[RPBE on rescaled r²SCAN geometries] WN (Pm-3m), O trapped at a vacancy of W (remark: not checked against measurements; the lowest interstitial has a host atom off its site, which may take a high barrier to reach; in the undisturbed crystal it would dissolve less, bind to vacancies much more strongly and perhaps move faster): log10 of the vacancies per host atom needed to trap half of the O (100 °C) = -33.4, log10 of the vacancies per host atom needed to trap half of the O (400 °C) = -18.8, log10 of the vacancies per host atom needed to trap half of the O (800 °C) = -12.0